Simulation summary

[r2SCAN meta-GGA] InGaZnO4 in the amorphous phase, Zn atom (bonded to 4 O; 3.53 Å from the defect) at an O vacancy holding two H (charge 0; as two H on metals; the missing O was bonded to 2 In and 1 Ga; nearest metals In at 2.0 Å, Ga at 2.0 Å, In at 2.9 Å, Ga at 3.6 Å and Ga at 3.9 Å) (remark: not checked against measurements; a learned potential made the glass; includes a lasting rearrangement of the glass; with the core hole its sign may differ): Zn 1s XPS binding energy shift (initial-state approximation) referenced to the mean of all Zn sites in the defect-free film = 0.09 eV, Zn 1s BE shift (initial state only, same atom, defective minus pristine) = 0.45 eV